First-principles data

* tetragonal Sc3Zn2In intermetallic in P4/mmm: PET-OMat-S (machine-learned potential) lowest optical phonon frequency at Γ (imaginary shown as negative) 85.48 1/cm
* hexagonal calcium palladium arsenide Ca2Pd6As3 in P-62m: DFT-PBEsol lowest optical phonon frequency at Γ (imaginary shown as negative) 77.50 1/cm
* hexagonal Au5Al intermetallic in P-62m: EAM (force field) lowest optical phonon frequency at Γ (imaginary shown as negative) 48.32 1/cm
* Fe2PtAu in P4/mmm: SevenNet-l3i5 (machine-learned potential) lowest optical phonon frequency at Γ (imaginary shown as negative) 64.10 1/cm
* tetragonal CaMg5Y4 intermetallic in P4/mmm: DFT-PBEsol lowest optical phonon frequency at Γ (imaginary shown as negative) 53.62 1/cm
* monoclinic Ag9Cu intermetallic in C2/m: EAM (force field) lowest optical phonon frequency at Γ (imaginary shown as negative) 63.70 1/cm
* tetragonal titanium palladium antimonide Ti5PdSb2 in I4/mcm: SevenNet-l3i5 (machine-learned potential) lowest optical phonon frequency at Γ (imaginary shown as negative) 39.18 1/cm
* Cs2BaCd2Te4 in C2/m: DFT-PBEsol lowest optical phonon frequency at Γ (imaginary shown as negative) 30.54 1/cm
* Mg6Ir2Ag in P-3m1: DFT-PBEsol lowest optical phonon frequency at Γ (imaginary shown as negative) 55.20 1/cm
* orthorhombic Nb6Mn5Ru intermetallic in Immm: DFT-PBEsol lowest optical phonon frequency at Γ (imaginary shown as negative) 129.2 1/cm
* monoclinic CoCu5Al4 intermetallic in C2/m: EAM (force field) lowest optical phonon frequency at Γ (imaginary shown as negative) 15.38 1/cm
* monoclinic ZrTiGeSi3 in C2: MACE-MPA-0 (machine-learned potential) lowest optical phonon frequency at Γ (imaginary shown as negative) 124.6 1/cm
* rhombohedral BaCuZn2 intermetallic in R-3m: PET-OMAD-S (machine-learned potential) lowest optical phonon frequency at Γ (imaginary shown as negative) 56.28 1/cm
* trigonal CaAu2AgZn2 intermetallic in P-3m1: DFT-PBEsol lowest optical phonon frequency at Γ (imaginary shown as negative) 59.55 1/cm
* Pd8Zn3P2 in Cmmm: PET-OMAD-S (machine-learned potential) (remark: doubtful: it relaxed to a cell whose proportions differ from the given one's by over 8%) lowest optical phonon frequency at Γ (imaginary shown as negative) 54.59 1/cm
* orthorhombic barium strontium germanide BaSrGe2 in Pmc21: DFT-PBEsol lowest optical phonon frequency at Γ (imaginary shown as negative) 57.73 1/cm